First-principles data

- antimony sulfoiodide in C2/m, Se-on-I substitution, 1 in 12: HSE06+D3(BJ) (remark: doubtful: it includes the strain energy of another functional's geometry) substitution energy E_sub 1.9 eV
- AgC4N3 in Ima2, Au substituting for Ag, 1 in 6: OFR2 (remark: doubtful: it includes the strain energy of another functional's geometry) substitution energy E_sub 0.6 eV
- Y6MnSn2 in P-62m, (10-10) facet, 20.9 Å film: MACE-MPA-0 (machine-learned potential) specific surface energy 0.9 J/m²
- Cs3Bi3S3TeSe2 in Cm: HSE06 mass density 5.802 g/cm^3, average nearest-neighbor distance 2.987 Å, cell parameter a 7.465 Å, lattice parameter b 12.99 Å, unit-cell parameter c 8.688 Å, lattice angle β of the conventional cell 107.0 deg